Calculations on In7PAs4Sb2 in R3m with LDA (remark: doubtful: it includes the strain energy of another functional's geometry) yield a formation energy of -0.13 eV per atom. Calculations on W2Ti3Hf2N7 in R3m with r2SCAN yield a formation energy of -1.32 eV per atom. Calculations on Ga6N2P3As in P3m1 with r2SCAN yield a formation energy of -0.29 eV per atom. Calculations on B2Sb4N3P3 in P3m1 with PET-OMat-S (machine-learned potential) (remark: doubtful: it includes the strain energy of another functional's geometry) yield a formation energy of 0.54 eV per atom. With SevenNet-l3i5 (machine-learned potential), we obtain for ScYSe3 in P2_1/m a formation energy of -1.75 eV per atom. With MS-PBEl, we obtain for WOI3 in C2/m (remark: doubtful: it includes the strain energy of another functional's geometry) a formation energy of -0.54 eV per atom. With HSE06, we obtain for La3Pd2 in I4/mmm (remark: doubtful: it relaxed to a cell whose proportions differ from the given one's by over 8%) a formation energy of -0.68 eV per atom. With PBEsol, we obtain for Mn5Co in Amm2 a formation energy of -0.05 eV per atom. Calculations on Zr3Ti3Sn2Si in P-62m with r2SCAN-L (remark: doubtful: it includes the strain energy of another functional's geometry) yield a formation energy of -0.61 eV per atom. Calculations on Fe3Co3Ni4 in P3m1 with MACE-MPA-0 (machine-learned potential) yield a formation energy of 0.03 eV per atom. Calculations on Zr2AuNiCu2In2 in P-4m2 with BLYP (remark: doubtful: it includes the strain energy of another functional's geometry) yield a formation energy of -0.26 eV per atom. With MACE-MPA-0 (machine-learned potential), we obtain for Y2AsBi in P4/mmm a formation energy of -1.14 eV per atom. With HSE06, we obtain for TaO2 in P2_1/c (remark: doubtful: it includes the strain energy of another functional's geometry) a formation energy of -2.70 eV per atom. With PBEsol, we obtain for Pd3C in R-3c a formation energy of 0.13 eV per atom. Calculations on RhNi6Cu in P4/mmm with r2SCAN (remark: doubtful: it includes the strain energy of another functional's geometry) yield a formation energy of 0.02 eV per atom. With MACE-MPA-0 (machine-learned potential), we obtain for Mg2LaBiO6 in R3 a formation energy of -2.40 eV per atom. With HSE06, we obtain for La6GeAs2 in Amm2 (remark: doubtful: it includes the strain energy of another functional's geometry) a formation energy of -0.97 eV per atom. Calculations on Sr2MoO5 in C2 with PBEsol yield a formation energy of -2.61 eV per atom. Calculations on K2CdH4 in I4/mmm with PBEsol yield a formation energy of -0.13 eV per atom. Calculations on Y2Ge2O7 in C2/c with MACE-MPA-0 (machine-learned potential) yield a formation energy of -2.77 eV per atom. Calculations on CrFeCo4Al2 in R-3m with MACE-MPA-0 (machine-learned potential) yield a formation energy of -0.29 eV per atom. Calculations on Zn2Sn2AsP2Sb in P1 with PET-MAD-S 1.6 (machine-learned potential) yield a formation energy of -0.21 eV per atom. With HSE06+D3(BJ), we obtain for SnSHCl in R3m a formation energy of -0.04 eV per atom. Calculations on Cr3Mo3Ge2 in R32 with PBEsol yield a formation energy of -0.15 eV per atom. With r2SCAN, we obtain for 6H-SiC in P6_3mc (initially P63mc) a formation energy of -0.36 eV per atom. When SiC (P63mc) is measured, the formation enthalpy is -63.5 kJ/mol (6H). With PBEsol, we obtain for Al4PBiSb2 in I-42m a formation energy of -0.12 eV per atom. With TM, we obtain for Li5RhO4 in C2/m (remark: doubtful: it includes the strain energy of another functional's geometry) a formation energy of -1.60 eV per atom. Calculations on Zr6SiSb2 in P-62m with AM05 (remark: doubtful: it includes the strain energy of another functional's geometry) yield a formation energy of -0.79 eV per atom. Calculations on Pd2NiSi4 in R-3m with r2SCAN+rVV10 yield a formation energy of -0.30 eV per atom. Calculations on C20H12Cl2N4O4 in Cc with SevenNet-l3i5+D3(BJ) (machine-learned potential) yield a formation energy of -0.19 eV per atom. With PBEsol, we obtain for MnCu3Te4 in P-43m a formation energy of -0.07 eV per atom. Calculations on Hf2TaNbCr8 in P-4m2 with MS-B86bl yield a formation energy of 0.02 eV per atom.